First-principles data

compound  space group  system  method  remark  result
m-HfO2  -  Tc on Hf's site, charge -2, spin 1/2, about C1 symmetry, nucleus: O with 2 Hf at 2.00 to 2.03 Å and 1 Tc at 2.07 Å, 2.07 Å from the atom with the most spin  DD-PBE0 on HSE06 geometries  -  isotropic ¹⁷O hyperfine coupling a 1.56 MHz; axial ¹⁷O hyperfine coupling b (A∥ = a + 2b) -4.22 MHz; quadrupole coupling eQVzz/h of ¹⁷O -1.79 MHz; net spin on the atom (in its Voronoi cell) 0.029 electrons
monoclinic zirconia  P2_1/c, No. 14  substitutional Al impurity at the Zr site paired with an O vacancy (Al_Zr–V_O), charge +2, spin 1/2, on the O site with 3 Zr at a mean 2.09 Å, about C1 symmetry, nucleus: O with 3 Zr at 2.02 to 2.23 Å, 2.58 Å from the atom with the most spin  DD-PBE0 on HSE06 geometries  -  isotropic ¹⁷O hyperfine coupling a -14.4 MHz; axial ¹⁷O hyperfine coupling b (A∥ = a + 2b) -9.65 MHz; quadrupole coupling eQVzz/h of ¹⁷O -1.18 MHz; net spin on the atom (in its Voronoi cell) 0.054 electrons
alpha-Al2O3  R-3c  Hf on Al's site next to Zr on Al's site, charge +1, spin 1/2, about C3 symmetry, nucleus: O with 3 Al at 1.85 to 2.01 Å and 1 Hf at 2.00 Å, 4.04 Å from the atom with the most spin, mean of 3 alike  PBEsol on HSE06 geometries  -  isotropic ¹⁷O hyperfine coupling a -0.49 MHz; axial ¹⁷O hyperfine coupling b (A∥ = a + 2b) -1.79 MHz; net spin on the atom (in its Voronoi cell) 0.016 electrons
rutile TiO2  P42/mnm  vanadium (V, which isn't a vacancy) on Ti's site, charge 0, spin 1/2, about C2v symmetry, nucleus: O with 2 Ti at 1.89 Å and 1 V at 2.16 Å, 2.16 Å from the atom with the most spin  DD-PBE0 on HSE06 geometries  its structure isn't quite that of the measured centre  isotropic ¹⁷O hyperfine coupling a 0.44 MHz; axial ¹⁷O hyperfine coupling b (A∥ = a + 2b) -0.36 MHz; quadrupole coupling eQVzz/h of ¹⁷O -1.78 MHz; net spin on the atom (in its Voronoi cell) -0.003 electrons
zircon-type hafnium silicate  -  substitutional Al impurity at the Si site paired with an O vacancy (Al_Si–V_O), charge 0, spin 1/2, about Cs symmetry, nucleus: O with 1 Al at 1.72 Å and 2 Hf at 2.04 to 2.20 Å, 1.72 Å from the atom with the most spin, mean of 2 alike  PBEsol on HSE06 geometries  -  isotropic ¹⁷O hyperfine coupling a -13.0 MHz; axial ¹⁷O hyperfine coupling b (A∥ = a + 2b) -3.67 MHz; quadrupole coupling eQVzz/h of ¹⁷O 1.44 MHz; net spin on the atom (in its Voronoi cell) 0.023 electrons
MgO  Fm-3m  Li on Mg's site, charge +1, spin 1, about Cs symmetry, nucleus: O with 6 Mg at 2.06 to 2.13 Å, 2.95 Å from the atom with the most spin, mean of 2 alike  r2SCAN on HSE06 geometries  HSE06, which gave the structure, may spread the hole too far; in a test radical the isotropic part was over 25% off the all-electron value  isotropic ¹⁷O hyperfine coupling a -1.72 MHz; axial ¹⁷O hyperfine coupling b (A∥ = a + 2b) -2.97 MHz
ordered Hf0.5Zr0.5O2  Pc, No. 7  substitutional Al impurity at the Hf site paired with an interstitial H atom (Al_Hf–H_i), polar orthorhombic phase, Hf and Zr in alternate (001) planes, charge +1, spin 1/2, about C1 symmetry, nucleus: O with 2 Zr at 2.13 to 2.33 Å and 2 Hf at 2.17 to 2.22 Å, 2.75 Å from the atom with the most spin  DD-PBE0 on HSE06 geometries  a lower, rearranged state exists  isotropic ¹⁷O hyperfine coupling a -4.40 MHz; axial ¹⁷O hyperfine coupling b (A∥ = a + 2b) -4.02 MHz; quadrupole coupling eQVzz/h of ¹⁷O -1.49 MHz; net spin on the atom (in its Voronoi cell) 0.021 electrons
β-gallium oxide  -  substitutional Te impurity at the O site (Te_O), charge +1, spin 1/2, on the O site with 3 Ga at a mean 1.91 Å, about Cs symmetry, nucleus: O with 3 Ga at 1.85 to 1.94 Å, 3.26 Å from the atom with the most spin, mean of 2 alike  PBEsol on HSE06 geometries  this charge is never the stable one  isotropic ¹⁷O hyperfine coupling a -15.4 MHz; axial ¹⁷O hyperfine coupling b (A∥ = a + 2b) -4.62 MHz; quadrupole coupling eQVzz/h of ¹⁷O 6.63 MHz; net spin on the atom (in its Voronoi cell) 0.035 electrons